When LiTaN₂ [#166] is calculated with r²SCAN, the volume is 10.4 Å³ per atom.